According to HSE06, AlAsInP in Pmm2 (remark: doubtful: it includes the strain energy of another functional's geometry) has an enthalpy of formation of -0.50 eV/atom. At the PBEsol level, CInTiW in P-6m2 shows a volume per atom of 14.3 Å^3/atom. According to r²SCAN, FH3K2Mg in Immm ((001) in-plane biaxial strain of -1%) (remark: without LO-TO splitting) has a highest Γ-point phonon frequency of 1276 1/cm. According to WC, V3In in Pm-3n has a near-Fermi-level density of states (DOS, window half-width ≈ 0.2 eV) of 1.940 states/eV per atom. At the PBEsol level, HNaPb in P21/m shows a bulk modulus K of 17 GPa. At the r2SCAN+SOC level, IrPtW2 in Pmmm shows an enthalpy of formation of -0.23 eV/atom. According to LDA, Ni4PdZn5 in P4/mmm (remark: doubtful: it includes the strain energy of another functional's geometry) has an enthalpy of formation of -0.33 eV/atom. At the HSE06 level, AgMgRbTe2 in I-4m2 (+1% strain along [001], no Poisson relaxation) shows a theoretical minimum direct band gap of 2.325 eV. At the r2SCAN+SOC level, MoRhRuSi in I4/mmm shows an enthalpy of formation of -0.46 eV/atom. At the r²SCAN level, CsIrS2 in R3m shows an enthalpy of formation of -0.81 eV/atom. According to PET-OMAD-S (machine-learned potential), Sr2MgBN3 in P4/mmm has a min. optical phonon freq. at Γ (imag. as negative) of -166.7 1/cm. At the r²SCAN level, chalcopyrite MgSiAs2 in I-42d (+1.5% biaxial strain in the (001) plane) shows a min. optical phonon freq. at Γ (imag. as negative) of 87.89 1/cm.